Relaxed structures from a DFT study of Al substituting for Si at the coincidence interface of tetragonal MoSi2(110) with O-terminated α-quartz SiO2(0001)

They can include metastable forms and reference structures, such as a clean host or a free molecule. Learned potentials proposed many of the starting structures, and made any amorphous part.

A slab (Mo47O84Si129, net moment 1.7 μB), relaxed in r2SCAN with the first 48 atoms held:
260
Lattice="13.5521 0 0 6.7438 11.755 0 0 0 35.76" pbc="T T F"
Si 11.735 5.017 15.068
Si 16.52 6.663 15.313
Si 7.005 3.799 15.428
Si 12.997 10.16 15.391
Si 10.858 0.272 15.528
Si 2.146 1.629 15.549
O 11.549 3.495 15.582
Si 7.978 8.313 15.636
O 16.354 5.294 16.173
O 13.618 8.91 16.209
O 2.365 0.235 16.319
O 11.591 6.006 16.345
O 16.378 7.924 16.29
O 7.434 2.557 16.372
O 6.739 5.064 16.422
O 17.234 10.795 16.534
O 12.468 11.173 16.567
O 11.331 1.356 16.683
O 1.94 2.75 16.739
O 8.478 7.139 16.692
O 7.2 9.367 16.652
Si 11.523 3.014 17.177
Si 16.282 5.297 17.862
Si 13.972 9.064 17.891
Si 16.12 10.508 17.946
Si 11.7 5.409 17.984
Si 7.162 2.565 18.054
Si 7.144 5.148 18.103
Si 9.457 6.569 18.131
Si 7.121 10.484 18.069
Si 11.685 10.558 18.084
Mo 9.457 11.721 18.245
Si 2.705 2.8 18.276
Mo 13.926 4.008 18.313
Mo 7.139 7.89 18.349
Mo 16.287 7.909 18.286
Mo 18.447 11.67 18.331
Mo 7.171 0.005 18.384
Mo 4.936 3.928 18.43
Mo 9.439 3.941 18.351
Si 13.987 6.564 18.393
Mo 11.673 7.933 18.424
Si 9.317 1.348 18.528
Si 4.974 1.372 18.454
Si 4.962 6.47 18.463
Si 9.544 9.224 18.472
Si 18.451 9.164 18.571
Si 13.327 1.708 18.715
O 4.022 2.934 6.504
O 4.989 1.678 6.693
O 13.782 0.616 6.863
O 8.917 5.307 6.889
O 5.438 7.731 6.852
O 11.012 8.499 6.965
O 15.11 11.366 7.109
O 15.069 5.355 7.185
O 7.631 11.163 7.714
Si 4.435 2.473 7.998
O 8.364 6.199 8.116
O 17.596 9.537 8.061
O 11.453 7.609 8.236
O 15.63 4.368 8.327
Si 5.096 8.26 8.332
Si 9.086 4.772 8.405
O 16.237 9.171 8.43
Si 13.548 0.541 8.461
Si 10.581 8.97 8.453
Si 15.377 10.63 8.485
Si 14.6 5.572 8.721
O 5.467 3.337 8.873
O 3.417 1.697 8.967
O 8.162 3.58 8.968
O 9.08 8.886 8.964
O 12.121 0.207 9.078
O 10.516 4.699 9.112
O 6.399 8.832 9.107
O 13.121 5.207 9.181
O 11.348 10.192 9.181
O 4.347 7.207 9.313
O 14.046 10.12 9.271
O 14.308 1.575 9.435
O 16.229 11.608 9.477
O 15.197 6.767 9.617
Si 6.767 3.545 9.799
Si 7.784 8.752 9.908
Si 11.768 5.09 10.047
Si 10.924 0.046 10.149
Si 2.239 1.771 10.06
Si 12.688 10.218 10.107
Si 16.657 7.013 10.31
O 6.632 4.961 10.566
O 7.831 7.365 10.74
O 2.296 3.212 10.772
O 11.475 6.482 10.824
O 6.848 2.329 10.854
O 7.867 10.004 10.942
O 10.853 1.419 10.993
O 12.666 11.582 10.985
O 2.45 0.581 11.144
O 11.971 3.878 11.108
O 3.408 5.648 11.139
O 12.577 8.937 11.091
O 17.997 10.54 11.129
O 16.549 8.273 11.331
Si 7.29 6.071 11.53
Si 6.501 1.085 11.809
Si 2.724 4.359 11.815
Si 12.042 7.616 11.831
Si 11.325 2.636 11.918
Si 8.502 11.104 11.929
Si 17.298 9.468 12.122
O 8.599 5.422 12.24
O 14.887 4.814 12.511
O 7.887 0.674 12.557
O 6.137 6.49 12.581
O 13.299 7.003 12.633
O 10.005 3.18 12.692
O 3.809 3.745 12.833
O 10.81 8.061 12.803
O 7.257 11.653 12.812
O 5.369 1.55 12.884
O 12.455 2.067 12.936
O 9.655 10.46 12.874
O 16.201 10.274 13.011
O 18.448 8.813 13.073
Si 9.338 4.503 13.334
Si 14.19 5.934 13.437
Si 15.331 11.476 13.646
Si 13.25 0.922 13.745
Si 4.572 2.664 13.742
Si 5.54 7.468 13.714
Si 10.367 9.301 13.742
O 10.548 5.349 14.017
O 15.356 6.736 14.197
O 8.229 4.088 14.429
O 13.205 5.151 14.447
O 11.713 9.812 14.478
O 14.146 10.862 14.539
O 12.171 0.047 14.615
O 9.581 0.607 14.608
O 4.424 6.69 14.581
O 6.829 7.838 14.639
O 14.324 1.654 14.711
O 3.456 1.943 14.669
O 5.635 3.468 14.656
O 9.278 8.84 14.868
Mo 1.566 1.972 20.509
Si 8.338 3.293 20.509
Si 12.815 3.395 20.532
Si 6.066 4.57 20.543
Si 10.573 4.592 20.456
Si 15.078 4.618 20.505
Si 10.585 7.223 20.547
Si 15.122 7.237 20.526
Si 8.28 8.501 20.546
Si 12.828 8.548 20.523
Si 8.316 11.127 20.499
Si 12.836 11.111 20.513
Si 17.316 11.125 20.497
Si 8.298 0.642 20.615
Si 3.796 0.655 20.553
Mo 6.054 1.978 20.624
Mo 10.601 1.962 20.601
Si 3.815 3.319 20.576
Mo 3.802 5.923 20.624
Mo 8.32 5.918 20.558
Mo 12.84 5.935 20.573
Si 6.077 7.205 20.586
Si 17.303 8.512 20.628
Mo 6.064 9.819 20.626
Mo 10.553 9.836 20.636
Mo 15.094 9.819 20.627
Si 12.835 0.568 20.683
Mo 2.673 0.042 22.833
Si 4.947 1.339 22.803
Si 9.481 1.341 22.794
Si 13.991 1.349 22.828
Si 2.666 2.641 22.804
Si 7.191 2.637 22.827
Si 11.709 2.641 22.843
Mo 4.931 3.944 22.843
Mo 9.46 3.94 22.812
Mo 13.968 3.941 22.809
Si 7.203 5.255 22.805
Si 11.711 5.262 22.788
Si 16.227 5.257 22.842
Si 4.918 6.547 22.823
Si 9.43 6.548 22.788
Si 13.949 6.565 22.782
Mo 11.701 7.867 22.836
Si 9.443 9.172 22.812
Si 13.965 9.186 22.814
Si 18.486 9.173 22.84
Si 7.176 10.461 22.844
Si 11.7 10.478 22.837
Si 16.201 10.474 22.819
Mo 7.204 0.038 22.858
Mo 11.723 0.024 22.862
Mo 7.179 7.865 22.854
Mo 16.224 7.864 22.862
Si 8.341 3.31 25.044
Si 10.57 4.611 25.049
Si 3.781 0.657 25.054
Si 8.328 0.698 25.12
Si 12.831 0.68 25.096
Mo 1.558 1.987 25.072
Mo 6.051 1.989 25.093
Mo 10.609 1.997 25.125
Si 3.813 3.293 25.145
Si 6.045 4.579 25.103
Si 15.09 4.593 25.095
Mo 3.795 5.891 25.096
Mo 8.323 5.898 25.069
Mo 12.844 5.922 25.064
Si 6.056 7.193 25.134
Si 10.594 7.224 25.08
Si 15.111 7.258 25.054
Si 8.317 8.482 25.098
Si 12.82 8.53 25.115
Si 17.347 8.522 25.108
Mo 6.033 9.809 25.117
Mo 10.563 9.818 25.074
Mo 15.072 9.854 25.084
Si 8.296 11.114 25.096
Si 12.824 11.155 25.122
Si 12.833 3.304 25.16
Si 17.328 11.121 25.151
Si 13.954 1.485 27.247
Si 7.251 2.715 27.238
Mo 9.487 3.968 27.225
Si 14.071 6.488 27.204
Mo 7.178 0.142 27.318
Mo 11.756 0.051 27.346
Si 4.856 1.211 27.275
Mo 13.975 4.006 27.319
Si 7.141 5.201 27.336
Si 11.685 5.253 27.27
Si 9.511 6.584 27.335
Mo 7.192 7.765 27.278
Mo 11.774 7.855 27.333
Mo 16.208 7.935 27.263
Si 13.916 9.4 27.346
Mo 9.336 11.709 27.269
Si 2.669 2.46 27.377
Mo 4.932 3.865 27.383
Si 16.279 5.41 27.373
Si 4.917 6.563 27.433
Si 9.518 9.109 27.358
Si 7.245 10.215 27.361
Si 11.602 10.452 27.364
Si 9.482 1.353 27.485
Mo 18.421 9.21 27.507
Si 16.154 10.564 27.482
Mo 11.668 2.64 27.61
Si 0.33 0.045 29.082
Si 6.059 1.998 29.104
Si 2.652 3.929 29.13
Si 14.086 7.877 29.098
Si 8.366 5.835 29.213
Si 12.889 5.824 29.258

A slab (AlMo47O84Si128, net moment 1.7 μB), relaxed in r2SCAN with the first 48 atoms held:
260
Lattice="13.5521 0 0 6.7438 11.755 0 0 0 35.76" pbc="T T F"
Si 11.735 5.017 15.068
Si 16.52 6.663 15.313
Si 7.005 3.799 15.428
Si 12.997 10.16 15.391
Si 10.858 0.272 15.528
Si 2.146 1.629 15.549
O 11.549 3.495 15.582
Si 7.978 8.313 15.636
O 16.354 5.294 16.173
O 13.618 8.91 16.209
O 2.365 0.235 16.319
O 11.591 6.006 16.345
O 16.378 7.924 16.29
O 7.434 2.557 16.372
O 6.739 5.064 16.422
O 17.234 10.795 16.534
O 12.468 11.173 16.567
O 11.331 1.356 16.683
O 1.94 2.75 16.739
O 8.478 7.139 16.692
O 7.2 9.367 16.652
Si 11.523 3.014 17.177
Si 16.282 5.297 17.862
Si 13.972 9.064 17.891
Si 16.12 10.508 17.946
Si 11.7 5.409 17.984
Si 7.162 2.565 18.054
Si 7.144 5.148 18.103
Si 9.457 6.569 18.131
Si 7.121 10.484 18.069
Si 11.685 10.558 18.084
Mo 9.457 11.721 18.245
Si 2.705 2.8 18.276
Mo 13.926 4.008 18.313
Mo 7.139 7.89 18.349
Mo 16.287 7.909 18.286
Mo 18.447 11.67 18.331
Mo 7.171 0.005 18.384
Mo 4.936 3.928 18.43
Mo 9.439 3.941 18.351
Si 13.987 6.564 18.393
Mo 11.673 7.933 18.424
Si 9.317 1.348 18.528
Si 4.974 1.372 18.454
Si 4.962 6.47 18.463
Si 9.544 9.224 18.472
Si 18.451 9.164 18.571
Si 13.327 1.708 18.715
O 4.024 2.935 6.502
O 4.99 1.68 6.694
O 5.432 7.739 6.85
O 13.777 0.624 6.863
O 8.919 5.309 6.886
O 11.012 8.505 6.966
O 15.117 11.377 7.11
O 15.071 5.354 7.186
O 7.626 11.169 7.711
Si 4.434 2.476 7.997
O 8.366 6.203 8.111
O 17.594 9.543 8.065
O 11.451 7.614 8.237
O 15.632 4.368 8.33
Si 5.094 8.264 8.332
Si 9.086 4.776 8.403
O 16.235 9.175 8.428
Si 13.544 0.546 8.461
Si 10.578 8.975 8.452
Si 15.376 10.636 8.485
Si 14.601 5.572 8.722
O 5.465 3.341 8.873
O 3.414 1.7 8.965
O 8.161 3.585 8.966
O 9.075 8.89 8.96
O 12.118 0.211 9.079
O 10.515 4.704 9.111
O 6.395 8.837 9.108
O 13.122 5.207 9.181
O 11.344 10.195 9.184
O 4.346 7.208 9.311
O 14.041 10.125 9.264
O 14.306 1.577 9.436
O 16.226 11.609 9.483
O 15.197 6.768 9.617
Si 6.767 3.546 9.797
Si 7.782 8.754 9.907
Si 11.768 5.091 10.046
Si 2.238 1.772 10.059
Si 12.687 10.22 10.106
Si 10.923 0.046 10.152
Si 16.657 7.013 10.31
O 6.63 4.958 10.571
O 7.83 7.362 10.732
O 6.85 2.326 10.847
O 2.296 3.211 10.775
O 11.477 6.482 10.826
O 7.869 10 10.947
O 10.852 1.418 10.999
O 12.666 11.581 10.988
O 2.451 0.579 11.141
O 11.97 3.877 11.105
O 3.41 5.647 11.137
O 12.58 8.936 11.086
O 17.999 10.538 11.129
O 16.55 8.273 11.331
Si 7.288 6.073 11.529
Si 6.498 1.087 11.808
Si 2.72 4.362 11.815
Si 12.04 7.62 11.831
Si 11.323 2.638 11.919
Si 8.5 11.106 11.93
Si 17.297 9.47 12.123
O 8.596 5.429 12.245
O 14.88 4.823 12.501
O 7.882 0.68 12.562
O 6.134 6.499 12.577
O 13.292 7.012 12.643
O 10.001 3.184 12.689
O 3.798 3.752 12.842
O 10.804 8.07 12.796
O 7.251 11.659 12.805
O 5.363 1.558 12.875
O 12.452 2.073 12.942
O 9.651 10.469 12.882
O 16.196 10.278 13.005
O 18.443 8.817 13.079
Si 9.337 4.507 13.334
Si 14.187 5.937 13.437
Si 15.329 11.478 13.646
Si 13.248 0.925 13.744
Si 4.568 2.668 13.743
Si 5.538 7.471 13.715
Si 10.365 9.305 13.742
O 10.549 5.351 14.017
O 15.357 6.735 14.197
O 8.23 4.089 14.431
O 13.206 5.15 14.447
O 11.713 9.811 14.478
O 14.146 10.862 14.54
O 12.172 0.048 14.615
O 9.581 0.607 14.607
O 4.424 6.69 14.581
O 6.829 7.838 14.639
O 14.325 1.654 14.709
O 3.458 1.942 14.672
O 5.637 3.469 14.652
O 9.278 8.84 14.868
Mo 1.568 1.97 20.498
Si 8.337 3.292 20.517
Si 12.807 3.399 20.519
Si 6.071 4.569 20.54
Si 10.565 4.593 20.467
Si 15.079 4.62 20.491
Si 10.582 7.221 20.544
Si 15.122 7.237 20.525
Si 12.828 8.549 20.519
Si 8.319 11.126 20.51
Si 12.836 11.112 20.519
Si 17.313 11.123 20.494
Si 8.298 0.644 20.619
Si 3.799 0.653 20.561
Mo 6.056 1.975 20.632
Mo 10.595 1.961 20.6
Si 3.819 3.316 20.57
Mo 3.805 5.923 20.619
Mo 8.318 5.918 20.557
Mo 12.835 5.936 20.57
Si 6.078 7.206 20.59
Si 8.28 8.502 20.551
Si 17.305 8.512 20.632
Mo 6.064 9.816 20.632
Mo 10.553 9.835 20.641
Mo 15.093 9.82 20.619
Si 12.835 0.56 20.668
Mo 2.672 0.041 22.842
Mo 11.726 0.023 22.843
Si 4.955 1.329 22.835
Si 9.472 1.345 22.822
Si 13.987 1.345 22.793
Si 2.667 2.636 22.779
Si 11.695 2.643 22.816
Mo 4.932 3.946 22.832
Mo 9.45 3.946 22.825
Mo 13.966 3.941 22.777
Si 7.201 5.252 22.808
Si 11.706 5.262 22.808
Si 16.227 5.261 22.815
Si 9.422 6.544 22.784
Si 4.918 6.551 22.828
Si 13.953 6.565 22.778
Mo 11.696 7.867 22.827
Si 9.439 9.177 22.825
Si 13.967 9.179 22.796
Si 11.696 10.485 22.847
Si 16.202 10.465 22.808
Mo 7.213 0.024 22.865
Si 7.2 2.634 22.854
Mo 7.181 7.863 22.865
Mo 16.219 7.863 22.857
Si 18.488 9.171 22.854
Si 7.179 10.457 22.869
Mo 1.545 1.974 25.025
Si 15.099 4.619 25.009
Si 10.59 7.225 25.048
Si 3.803 0.666 25.132
Si 12.825 0.678 25.063
Mo 6.048 1.966 25.081
Mo 10.591 2.009 25.086
Si 3.829 3.29 25.075
Si 12.802 3.284 25.057
Si 6.021 4.559 25.098
Si 10.559 4.589 25.092
Mo 3.781 5.896 25.073
Mo 8.307 5.894 25.092
Mo 12.858 5.906 25.066
Si 6.045 7.193 25.144
Si 15.097 7.238 25.082
Si 8.306 8.486 25.126
Si 12.815 8.511 25.063
Si 17.372 8.522 25.144
Mo 6.04 9.806 25.149
Mo 10.552 9.834 25.09
Mo 15.094 9.824 25.084
Si 8.305 11.122 25.14
Si 12.843 11.129 25.137
Si 17.36 11.151 25.066
Si 8.33 0.697 25.155
Si 8.33 3.303 25.156
Si 2.563 2.664 27.149
Si 13.87 1.474 27.17
Mo 13.932 3.958 27.155
Mo 11.708 7.868 27.213
Si 16.315 10.638 27.23
Mo 11.763 0.069 27.277
Mo 4.798 3.908 27.324
Si 7.051 5.163 27.271
Si 11.688 5.293 27.284
Si 9.498 6.652 27.258
Mo 7.163 7.741 27.333
Mo 16.235 7.986 27.297
Si 13.896 9.176 27.287
Mo 14.025 11.684 27.322
Mo 2.644 0.044 27.368
Si 5.089 1.24 27.383
Si 9.571 1.449 27.438
Mo 9.489 4.071 27.354
Si 16.21 5.411 27.351
Si 4.881 6.526 27.437
Si 9.515 9.177 27.378
Si 7.217 10.266 27.418
Si 11.677 10.444 27.374
Al 7.205 2.594 27.48
Si 13.899 6.541 27.489
Mo 18.424 9.159 27.737
Mo 11.789 2.804 28.028
Si 0.312 0.163 29.104
Si 3.588 1.961 29.103
Si 8.352 5.834 29.108
Si 15.332 9.672 29.136
Si 15.73 3.986 29.184
Si 13.044 4.812 29.374

A slab (Mo47O84Si129, net moment 1.7 μB), relaxed in r2SCAN with the first 48 atoms held:
260
Lattice="13.5521 0 0 6.7438 11.755 0 0 0 35.76" pbc="T T F"
Si 11.735 5.017 15.068
Si 16.52 6.663 15.313
Si 7.005 3.799 15.428
Si 12.997 10.16 15.391
Si 10.858 0.272 15.528
Si 2.146 1.629 15.549
O 11.549 3.495 15.582
Si 7.978 8.313 15.636
O 16.354 5.294 16.173
O 13.618 8.91 16.209
O 2.365 0.235 16.319
O 11.591 6.006 16.345
O 16.378 7.924 16.29
O 7.434 2.557 16.372
O 6.739 5.064 16.422
O 17.234 10.795 16.534
O 12.468 11.173 16.567
O 11.331 1.356 16.683
O 1.94 2.75 16.739
O 8.478 7.139 16.692
O 7.2 9.367 16.652
Si 11.523 3.014 17.177
Si 16.282 5.297 17.862
Si 13.972 9.064 17.891
Si 16.12 10.508 17.946
Si 11.7 5.409 17.984
Si 7.162 2.565 18.054
Si 7.144 5.148 18.103
Si 9.457 6.569 18.131
Si 7.121 10.484 18.069
Si 11.685 10.558 18.084
Mo 9.457 11.721 18.245
Si 2.705 2.8 18.276
Mo 13.926 4.008 18.313
Mo 7.139 7.89 18.349
Mo 16.287 7.909 18.286
Mo 18.447 11.67 18.331
Mo 7.171 0.005 18.384
Mo 4.936 3.928 18.43
Mo 9.439 3.941 18.351
Si 13.987 6.564 18.393
Mo 11.673 7.933 18.424
Si 9.317 1.348 18.528
Si 4.974 1.372 18.454
Si 4.962 6.47 18.463
Si 9.544 9.224 18.472
Si 18.451 9.164 18.571
Si 13.327 1.708 18.715
O 3.997 2.959 6.504
O 4.965 1.702 6.673
O 5.431 7.734 6.849
O 13.78 0.622 6.862
O 8.925 5.319 6.887
O 11.007 8.5 6.967
O 15.111 11.373 7.112
O 15.079 5.348 7.192
O 7.632 11.171 7.713
Si 4.428 2.488 7.991
O 8.373 6.211 8.114
O 17.598 9.544 8.061
O 11.451 7.614 8.239
O 15.637 4.37 8.342
Si 5.096 8.264 8.33
Si 9.09 4.782 8.403
O 16.239 9.177 8.429
Si 13.549 0.549 8.46
Si 10.582 8.978 8.453
Si 15.379 10.636 8.487
Si 14.604 5.575 8.726
O 5.472 3.345 8.858
O 3.421 1.706 8.967
O 8.162 3.592 8.964
O 9.081 8.898 8.969
O 12.124 0.214 9.081
O 10.518 4.702 9.112
O 6.401 8.836 9.102
O 13.123 5.214 9.181
O 11.353 10.201 9.174
O 4.349 7.212 9.314
O 14.05 10.125 9.275
O 14.31 1.583 9.432
O 16.231 11.612 9.48
O 15.198 6.775 9.617
Si 6.767 3.547 9.792
Si 7.783 8.752 9.908
Si 11.771 5.09 10.047
Si 2.242 1.771 10.059
Si 12.689 10.22 10.107
Si 10.928 0.047 10.152
Si 16.659 7.016 10.311
O 6.625 4.954 10.574
O 7.83 7.356 10.725
O 6.849 2.32 10.834
O 2.303 3.206 10.782
O 11.473 6.476 10.833
O 10.855 1.415 11.003
O 7.862 9.992 10.956
O 12.666 11.577 10.996
O 2.449 0.571 11.132
O 11.977 3.873 11.102
O 3.409 5.646 11.133
O 12.571 8.933 11.081
O 18.001 10.536 11.126
O 16.552 8.272 11.336
Si 7.284 6.072 11.528
Si 6.496 1.09 11.806
Si 2.718 4.365 11.816
Si 12.036 7.619 11.832
Si 11.325 2.639 11.919
Si 8.497 11.104 11.93
Si 17.297 9.473 12.123
O 8.59 5.431 12.248
O 14.874 4.828 12.493
O 7.877 0.69 12.568
O 6.129 6.506 12.572
O 13.291 7.016 12.645
O 10.002 3.189 12.684
O 10.801 8.07 12.798
O 7.251 11.664 12.803
O 5.356 1.57 12.865
O 12.452 2.077 12.945
O 3.792 3.764 12.854
O 9.649 10.47 12.883
O 16.195 10.286 13
O 18.441 8.823 13.085
Si 9.336 4.508 13.334
Si 14.185 5.94 13.436
Si 15.327 11.483 13.646
Si 13.247 0.927 13.745
Si 4.565 2.674 13.743
Si 5.537 7.474 13.715
Si 10.364 9.306 13.743
O 10.547 5.352 14.018
O 15.358 6.732 14.196
O 8.23 4.087 14.431
O 13.205 5.151 14.445
O 11.713 9.813 14.477
O 14.146 10.861 14.539
O 12.17 0.048 14.614
O 9.58 0.609 14.609
O 4.425 6.692 14.582
O 6.83 7.838 14.637
O 14.323 1.654 14.712
O 3.457 1.942 14.669
O 5.636 3.468 14.655
O 9.279 8.842 14.871
Mo 1.568 1.97 20.498
Si 8.339 3.293 20.516
Si 12.808 3.4 20.518
Si 6.072 4.57 20.538
Si 10.567 4.594 20.465
Si 15.079 4.62 20.491
Si 10.584 7.221 20.547
Si 15.122 7.237 20.527
Si 12.827 8.548 20.522
Si 8.319 11.125 20.51
Si 12.835 11.11 20.515
Si 17.313 11.122 20.494
Si 8.298 0.642 20.616
Si 3.798 0.652 20.558
Mo 6.056 1.975 20.63
Mo 10.597 1.961 20.597
Si 3.819 3.317 20.569
Mo 3.806 5.923 20.62
Mo 8.319 5.919 20.558
Mo 12.836 5.937 20.573
Si 6.079 7.207 20.59
Si 8.28 8.502 20.552
Si 17.305 8.512 20.633
Mo 6.064 9.816 20.633
Mo 10.552 9.834 20.643
Mo 15.092 9.819 20.623
Si 12.835 0.559 20.669
Mo 2.674 0.041 22.844
Mo 11.724 0.023 22.843
Si 4.951 1.329 22.821
Si 9.474 1.344 22.812
Si 13.987 1.345 22.794
Si 2.666 2.636 22.778
Si 7.2 2.636 22.846
Si 11.698 2.644 22.81
Mo 4.934 3.944 22.83
Mo 9.453 3.947 22.82
Mo 13.966 3.941 22.777
Si 7.205 5.254 22.807
Si 11.706 5.263 22.811
Si 16.228 5.261 22.815
Si 9.425 6.545 22.792
Si 4.919 6.551 22.83
Si 13.951 6.565 22.783
Mo 11.697 7.867 22.836
Si 9.441 9.177 22.829
Si 13.966 9.178 22.804
Si 11.696 10.482 22.849
Si 16.202 10.463 22.812
Mo 7.209 0.026 22.862
Mo 7.182 7.863 22.867
Mo 16.218 7.863 22.862
Si 18.488 9.171 22.854
Si 7.181 10.457 22.87
Mo 1.55 1.976 25.026
Si 15.102 4.618 25.012
Si 3.801 0.669 25.132
Si 8.341 0.688 25.117
Si 12.824 0.675 25.061
Mo 6.062 1.978 25.088
Mo 10.589 2.006 25.073
Si 3.833 3.291 25.069
Si 8.329 3.3 25.126
Si 12.8 3.283 25.05
Si 6.031 4.576 25.086
Si 10.559 4.587 25.101
Mo 3.785 5.888 25.078
Mo 8.309 5.889 25.097
Mo 12.855 5.903 25.073
Si 6.047 7.198 25.145
Si 10.588 7.225 25.067
Si 15.095 7.235 25.083
Si 8.307 8.487 25.128
Si 12.821 8.513 25.084
Si 17.374 8.52 25.141
Mo 6.038 9.81 25.142
Mo 10.557 9.838 25.096
Mo 15.093 9.826 25.099
Si 8.305 11.122 25.143
Si 12.844 11.136 25.134
Si 17.359 11.142 25.083
Si 13.868 1.474 27.163
Si 2.563 2.688 27.153
Mo 13.928 3.956 27.151
Mo 11.708 7.873 27.228
Mo 7.277 0.015 27.285
Mo 11.767 0.06 27.276
Mo 4.853 3.875 27.302
Mo 9.459 4.014 27.333
Si 7.066 5.165 27.304
Si 11.679 5.288 27.312
Si 9.502 6.63 27.299
Mo 7.157 7.76 27.325
Mo 16.245 7.968 27.283
Si 13.913 9.213 27.345
Si 16.29 10.638 27.273
Mo 2.637 0.045 27.371
Si 5.07 1.237 27.375
Si 9.575 1.429 27.398
Si 7.178 2.595 27.358
Si 16.226 5.397 27.386
Si 4.895 6.513 27.426
Si 9.5 9.177 27.372
Si 7.198 10.272 27.409
Si 11.671 10.45 27.381
Si 13.901 6.543 27.471
Mo 18.405 9.144 27.762
Mo 11.775 2.791 28.026
Si 0.319 0.171 29.098
Si 3.591 1.992 29.097
Si 8.336 5.832 29.131
Si 15.638 4.002 29.209
Si 15.42 9.56 29.197
Si 13.051 4.723 29.398
